Formula	Space group	System	Functional	Result
Hf4CdC3	P63/mmc	-	r2SCAN	formation energy -0.96 eV/atom
Ti3Sn	Pmmn	-1% uniaxial strain along [001]	PBEsol	volume 17.3 Å³/atom